First-principles data

- Pb5O8 (space group R-3m): HSE06 calculated band gap 2.2 eV
- In8Ga23IrO48 (space group P1): G0W0 with spin-orbit coupling calculated band gap 2.0 eV
- BeSiAs2 (space group Pna21): DD-RSH-CAM with spin-orbit coupling calculated excess of the least direct gap over the band gap by DD-RSH-CAM 0.22 eV
- Sc8HTe12 (space group C2), no spin: r2SCAN+rVV10 density 5.30 g/cm³, cohesive energy 4.46 eV/atom, states at Fermi level 0.065 per eV per atom
- Pb2ScHf6N6(0001) slab (space group P-3m1), slab: large: RPBE adsorption energy of O by RPBE -1.41 eV
- LaPtSb (space group F-43m): HSE06 calculated least direct gap 0.78 eV, calculated band gap with spin-orbit coupling 0.57 eV
- NaLi5MgTe4 (space group Cmcm): r2SCAN+rVV10, without spin-orbit coupling, averaged at 300 K, over all directions mean hole mass 1.07 mₑ
- MnHf2O5 (space group Cmcm): HSE06 calculated band gap 4.6 eV
- BaMgPt (space group P4/nmm): r2SCAN bulk modulus 33 GPa
- Ru4Al3 (space group R-3): r2SCAN shear modulus 120 GPa, Young's modulus 308 GPa
- MgIn2S4 (space group I-42m), Zn on In's site: the study of a defect (r2SCAN, along one configuration coordinate) room-temperature width of the acceptor's emission band 0.48 eV, defect's Huang-Rhys factor 31.3
- SbPO4 (space group P21/m): r2SCAN+rVV10 volume 13 Å³/atom
- Y2HfRu(010) slab (space group Pnma): r2SCAN (remark: on (010), next to Y) barrier to splitting gaseous CH4 in r2SCAN 0.42 eV, barrier to splitting adsorbed CH4 in r2SCAN 0.59 eV, transition-state energy for splitting CH4 in r2SCAN 0.42 eV
- KNaNi2Rh2AlSi3 (space group P4mm): r2SCAN density 4.66 g/cm³, energy above competing phases 125 meV/atom, cohesive energy 4.45 eV/atom, states at Fermi level 0.43 per eV per atom
- CdSnAs2 (space group P-4m2): r2SCAN+rVV10 net magnetic moment 0.0 μB/atom
- SnSi2N4 (space group Fd-3m): r2SCAN density 5.59 g/cm³, energy above competing phases 228 meV/atom, cohesive energy 5.15 eV/atom
- Ca9ReO9 (space group P4/mmm): r2SCAN formation energy -3.0 eV/atom
- Ni6SnSb(001) slab (space group Pmmn): RPBE (remark: on (001), next to Ni) barrier to splitting gaseous H2 in RPBE 0.10 eV, barrier to splitting adsorbed H2 in RPBE 0.21 eV, transition-state energy for splitting H2 in RPBE 0.10 eV, energy of H2's fragments side by side in RPBE -0.81 eV
- Be(HCO3)2 (space group C2/c): r2SCAN+rVV10 volume 9 Å³/atom
- Cu2RuSiSe4 (space group I-42m), (110) surface: r2SCAN surface energy 0.2 J/m2
- Li23N8H (space group Pmn21), (010) surface: r2SCAN surface energy 0.8 J/m2
- Y2Zr4C5ClF (space group R3m): r2SCAN+rVV10 bulk modulus 109 GPa
- Sr2Hf3N5 (space group P21/m): r2SCAN volume 14 Å³/atom
- Rb2TlAs2Cl9 (space group P-3m1): HSE06 calculated band gap 3.1 eV
- AuBe5-type HfNi5(100) slab: r2SCAN surface energy 2.4 J/m2
- PtSiS (space group P213): r2SCAN+rVV10 shear modulus 94 GPa, Young's modulus 237 GPa
- AlSeF7 (space group P-1): r2SCAN+rVV10 formation energy -2.7 eV/atom
- LaIrS3 (space group Pnma), Ca-on-La substitution (Ca_La): a hydrogen-like model (on r2SCAN's band mass) (remark: a hydrogen-like estimate) defect's acceptor level, above the valence-band top 0.05 eV, defect's deepest level, from the nearer band edge 0.05 eV
- CaMgBiI (space group R-3m): r2SCAN+rVV10 formation energy -1.1 eV/atom
- Y2Mn3Te3O18 (space group R-3c), neutral O monovacancy (V_O), O-rich: r2SCAN+rVV10 formation energy 2.6 eV
- Ca5Ga6V4O24(110) slab (space group I4122): r2SCAN (remark: may be polar) surface energy 1.5 J/m2
- Fe2Pd2PtAl(20-1) slab (space group P2/m): r2SCAN surface energy 1.7 J/m2